DFT results

## pair of neutral Kr and Os atoms in vacuum, ΔE = E_pair − ΣE_atom, lowest electronic state identified
scalar-relativistic Hartree-Fock results
remark: not checked against measurements; lacks spin-orbit coupling, which matters here
interaction energy (3 Å apart): 0.516 eV
interaction energy (3.25 Å apart): 0.307 eV

## the reaction Ir(C2H4)2(Cp)* + O* → Ir(C2H4)2* + cyclo[CH(O)CHCHCHCH]* on Ir(111)
RPBE//rev-vdW-DF2 results
remark: only an estimate, as no saddle converged
activation barrier from the separately adsorbed reactants: 1.07 eV

## amorphous In-Ga-Zn-O (In:Ga:Zn = 1:1:4), O atom (bonded to 1 In, 1 Ga and 2 Zn; 3.00 Å from the defect) at an O vacancy holding two H (charge +2; as one H on metal and a hydroxyl; the missing O was bonded to 1 Ga and 2 Zn; nearest metals Ga at 1.8 Å, Zn at 1.9 Å, Zn at 2.9 Å, Ga at 3.3 Å and Zn at 3.4 Å)
r²SCAN results
remark: not checked against measurements; a learned potential made the glass; without the cell's charged background, about 0.2 eV higher per unit of positive charge; with the core hole its sign may differ
initial-state O 1s binding-energy shift (relative to its element's mean in the defect-free film): 0.88 eV
initial-state O 1s binding-energy shift (relative to the same atom without the defect): 0.13 eV

## clean Si(001)-2×1, band of the bend of SiH bonded to C and two Si (the lower in wavenumber of 2 such; one mode per cell) at the reacting site after the step SiH4(g) → SiH3* + H* (at the two atoms of one dimer (bare Si and bare C)), 2.4 nm² cell
GGA-PBEsol results
remark: the product may have lower forms
harmonic wavenumber: 569 cm-1

## clean (111) surface of copper, pentakis(dimethylamido)tantalum adsorbed, 0.88 nm² of surface per supercell
r²SCAN+rVV10 results
remark: crowded by its periodic images
shortest distance from the molecule's H to the surface's Cu: 2.33 Å
net Bader charge of the adsorbed molecule: 0.00 e

## cubic Laves phase YAl2, r²SCAN geometry
PBEsol + Boltzmann transport with a constant relaxation time results
remark: the same calculation in r2SCAN missed its lab check on Hall coefficients for a constant mean free path
ordinary weak-field Hall coefficient at 295 K (negative if electron-like): 3.30 ×10⁻¹⁰ m³/C

## a rearranged form of bare β-Si3N4(0001), after replacing 2.0 N per nm² by 3 Cl each, 1.50 nm² cell
r²SCAN+rVV10 results
remark: a rebuilt layer, which a real surface needn't reach
number of broken back bonds in the cell: 6

## gaseous VO2Br, name: bromodioxovanadium
B2GP-PLYP-D3(BJ)//ωB97X-D3(BJ) results
remark: not checked against measurements; spin-contaminated
adiabatic ionization energy: 10.92 eV